{"compound": "LiBa2Cu3O6", "space_group": "#69", "method": "r2SCAN", "density-of-states mass of conduction electrons [m_0]": 2.8, "effective DOS Nc (T = 300 K) [per cm³]": 1.2e+20, "CB1–CB2 separation within the CBM spin channel [eV]": 0.05, "valence band DOS mass [m_0]": 25, "hole effective density of states (Nv) at 300 K [per cm³]": 3.1e+21, "energy offset ΔE to the next same-spin valence band [eV]": 0.00}
{"compound": "Ba3CuU2S9", "space_group": "#8", "method": "r²SCAN+rVV10", "density-of-states mass of conduction electrons [m_0]": 5.8, "effective DOS Nc (T = 300 K) [per cm³]": 3.5e+20, "CB1–CB2 separation within the CBM spin channel [eV]": 0.74, "energy of the opposite-spin conduction band minimum above the CBM [eV]": 0.77, "valence band DOS mass [m_0]": 12, "hole effective density of states (Nv) at 300 K [per cm³]": 1e+21}
{"compound": "CaBiS2Cl", "space_group": "C2/m", "method": "r²SCAN+rVV10", "density-of-states mass of conduction electrons [m_0]": 0.65, "effective DOS Nc (T = 300 K) [per cm³]": 1.3e+19, "energy separation to the next conduction band [eV]": 0.69, "hole eff. mass [m_0]": 2.0, "valence band DOS mass [m_0]": 2.3, "hole effective density of states (Nv) at 300 K [per cm³]": 8.8e+19}
{"compound": "MgZr(SO4)3", "space_group": "#161", "method": "r2SCAN", "density-of-states mass of conduction electrons [m_0]": 9.3, "effective DOS Nc (T = 300 K) [per cm³]": 7.1e+20, "energy separation to the next conduction band [eV]": 0.00, "hole eff. mass [m_0]": 9.0, "valence band DOS mass [m_0]": 5.7, "hole effective density of states (Nv) at 300 K [per cm³]": 3.4e+20}